Simulation summary

Task: estimate the DFT-r2SCAN result for amorphous Sn45Ga38In17 oxide (remark: a learned potential made the glass).
Answer: static dielectric constant ε0 13.099